Simulation summary

trigonal In$_{7}$SnPb [P312]
functional: DFT-r2SCAN
density of states within about 0.4 eV of the Fermi energy: 0.438 states/eV per atom
highest Γ-point phonon frequency of the simulation cell: 101.5 cm⁻¹
energy relative to the composition-weighted average of In$_{7}$Sn$_{2}$ and In$_{7}$Pb$_{2}$ in their P-31m forms: 1.186 meV atom⁻¹